First-principles data

## Ti4Mo2Ge5 (space group C2/c), Al dopant on a Ge site (next to 2 Ge, 4 Mo and 5 Ti), 1 of 20 replaced
HSE06 results
substitutional energy: 0.11 eV

## Ti4N2PSb (space group P-6m2)
LAK results
density of electronic states g(E) within roughly 0.4 eV on either side of the Fermi level: 0.517 states/eV per atom

## Ti3SiO (space group Cmcm), Br dopant on an O site, 1 of 6 replaced
r2SCAN results
density of electronic states g(E) within roughly 0.4 eV on either side of the Fermi level: 0.501 states/eV per atom

## AlGa3PAs2Sb (space group P1)
PET-OMat-S (machine-learned potential) results
bulk modulus B_0: 60 GPa

## Sc6IrTe2 (space group P31m), Se dopant on a Te site, 1 of 12 replaced
LDA results
density of electronic states g(E) within roughly 0.4 eV on either side of the Fermi level: 1.012 states/eV per atom

## Ga2Te5 (space group I4/m), Mg dopant on a Te site (4-fold site), 1 of 40 replaced
SevenNet-0 (machine-learned potential) results
substitutional energy: -1.13 eV

## RhNi3 (space group Pm-3m), (111) slab, 4.1 Å thick
PBEsol+DMFT results
maximum dynamically screened moment of a d shell in the paramagnetic state: 0.418 μB
max. d-shell μ_inst: 1.232 μB
quasiparticle mass renormalization: 2.233

## Ta2SnO6 (space group C2/m), (110) slab, 14.1 Å thick
HSE06 results
ionization potential (IP): 6.06 eV

## MgPbBr4 (space group P2/m), Sb dopant on a Pb site, 1 of 4 replaced
r²SCAN+D3(BJ) results
total spin moment per cell: 1 μB
largest atomic spin magnetic moment: 0.394 μB

## Mg2GeSe4 (space group I-42m)
PBEsol results
Hill shear modulus: 10.50 GPa
E_VRH: 27.96 GPa
C11: 43.06 GPa
C12: 17.54 GPa
C13: 24.95 GPa

## AlGaTiO5 (space group Cmc2_1)
MACE-MPA-0 (machine-learned potential) results
cell volume per atom: 11.0 Å³/atom

## ordered Sn0.75Ge0.25O2 (space group Immm)
r2SCAN results
cell volume per atom: 11.4 Å³/atom